DFT results

With r2SCAN+U, we obtain for rhombohedral indium aluminum chromium oxide (InAlCr2O6) (space group R3, No. 146) an effective density of states in the valence band at room temperature of 1.4e+21 cm⁻³, an E(VB) − E(VB−1) in the spin channel of the valence-band maximum of 0.01 eV and a separation of the valence-band edges of the two spin channels of 1.22 eV.